alumina (Al₂O₃) (Pnnm, No. 58), (010) surface, 9.7 Å film by HSE06@PBE → E_vac − E_CBM 3.90 eV [measured: Al2O3 (amorphous): electron affinity = 3 eV]